First-principles data

Sn4ZrHfS8Se4 (Cm); hybrid DFT (HSE06) (remark: doubtful: it includes the strain energy of another functional's geometry); excess enthalpy over a mechanical mixture of P3m1 HfSn2S4Se2 and P3m1 ZrSn2S4Se2: 0.070 meV/atom